First-principles data

Compound	Space group	Case	Functional	Static relative permittivity
Al₃BN₄	#215	-	r2SCAN	9.6
Li₃BrICl	#9	(100)-plane biaxial strain: +1.5%	r2SCAN	5.0
Ca₄PCl₅	#12	+1% [100] uniaxial strain	PBEsol	7.7
In₂Ge₂O₇	#12	with the lattice vectors of Y₂Ge₂O₇	r²SCAN+D3(BJ)	12.8